First-principles data

* Eu(OH)Cl in P6₃mc: HSE06 hybrid DFT calculated Eg (direct) 2.61 eV
* LaYCuAg in F-43m: r2SCAN meta-GGA avg. Im ε_inter for λ from 800 to 2500 nm 29
* Ba₃Cu₃Ga₈ in Immm: r2SCAN meta-GGA worst-axis resistivity scaling figure of merit ρ0 × λ 34.1 ×10⁻¹⁶ Ω m²
* RbAgMnTe2 in Cmme: r²SCAN+rVV10 mean Bader atomic volume of rubidium 30.2 Å³, mean Bader atomic volume of silver 25.7 Å³, mean Bader atomic volume of manganese 15.7 Å³, mean Bader atomic volume of tellurium 44.3 Å³
* Lu₅Re₂O₁₂ in C2/m: r2SCAN meta-GGA principal EFG component Vzz at the Re site 21.2 ×10²¹ V/m², Re quadrupolar asymmetry parameter ηQ 0.58, Re quadrupolar coupling magnitude 995 MHz, highest-frequency Re NQR line 282 MHz
* TiRhPt₂ in P4/mmm: r2SCAN meta-GGA real permittivity ε′ at 633 nm 13, imaginary part of the dielectric function at 633 nm 46
* KAu(SO₄)₂ in C2/c: r2SCAN meta-GGA shear elastic modulus 14.4 GPa, elastic modulus (E) 36.3 GPa, Poisson's ratio 0.26, mass density 4.22 g cm⁻³, hydrostatic bulk modulus 21.9 GPa, universal anisotropy factor AU 4.9
* Rb₄SbBr in C2/c: r²SCAN+rVV10 mean atomic volume 52.9 Å³/atom